First-principles data

compound, case, method, remark, result
amorphous InGaZnO4, "O atom (bonded to 2 Ga and 2 Zn at 1.82 to 2.27 Å), defect-free, quenched sample 2", LAK on r2SCAN geometries, such values missed their lab check; a learned potential made the glass, quadrupole coupling C_Q of ¹⁷O 4.04 MHz
amorphous In-Ga oxide (In:Ga = 1:2), "O atom (bonded to 1 In and 3 Ga at 1.95 to 2.15 Å), defect-free, quenched sample 1", r2SCAN, such values missed their lab check; a learned potential made the glass, quadrupole coupling C_Q of ¹⁷O -1.60 MHz; field-gradient asymmetry η 0.77
amorphous In-Ga-Zn oxide (In:Ga:Zn = 4:2:3), "O atom (bonded to 1 In, 1 Ga and 1 Zn; 2.93 Å from the defect) at an O vacancy holding one H (charge -1; as H on metal; the missing O was bonded to 1 In, 1 Ga and 1 Zn; nearest metals Zn at 1.8 Å, In at 1.8 Å, In at 2.8 Å, In at 2.9 Å and Ga at 3.1 Å)", LAK on r2SCAN geometries, "such values missed their lab check; a learned potential made the glass; metals trap two of the electrons, and in HSE06 such forms are almost never as stable as charge +1", quadrupole coupling C_Q of ¹⁷O 5.58 MHz
amorphous phase of In-Ga-Zn-O with 2:1:1 cation stoichiometry, "O atom (bonded to 2 Ga and 1 Zn at 1.89 to 1.93 Å), defect-free, quenched sample 6", HSE06 on r2SCAN geometries, such values missed their lab check; a learned potential made the glass, quadrupole coupling C_Q of ¹⁷O 5.04 MHz
amorphous In2O3 (a-In2O3), "O atom (bonded to 3 In at 2.02 to 2.05 Å), defect-free, quenched sample 2", LAK on r2SCAN geometries, such values missed their lab check; a learned potential made the glass, quadrupole coupling C_Q of ¹⁷O 5.23 MHz
amorphous phase of In-Ga-Zn-O with 10:1:1 cation stoichiometry, "O atom (bonded to 3 In and 1 Ga at 1.99 to 2.16 Å), defect-free, quenched sample 2", r2SCAN with semicore states, such values missed their lab check; a learned potential made the glass, quadrupole coupling C_Q of ¹⁷O -1.91 MHz
In-Zn-O in the amorphous phase (In:Zn at. ratio 2:1), "O atom (bonded to 2 In and 1 Zn; 3.89 Å from the defect) at interstitial H (charge +1; as a hydroxyl; nearest metals In at 2.6 Å, Zn at 2.6 Å, In at 2.7 Å, In at 3.1 Å and In at 3.2 Å)", HSE06 on r2SCAN geometries, such values missed their lab check; a learned potential made the glass; includes a lasting rearrangement of the glass, quadrupole coupling C_Q of ¹⁷O 5.35 MHz
Ga-Zn-O in the amorphous phase (Ga:Zn at. ratio 1:1), "O atom (bonded to 3 Ga; 3.19 Å from the defect) at an O vacancy holding two H (charge +2; as one H on metal and a hydroxyl; the missing O was bonded to 2 Ga and 1 Zn; nearest metals Ga at 1.7 Å, Ga at 2.1 Å, Zn at 2.2 Å, Zn at 3.3 Å and Zn at 3.5 Å)", LAK on r2SCAN geometries, such values missed their lab check; a learned potential made the glass, quadrupole coupling C_Q of ¹⁷O 4.92 MHz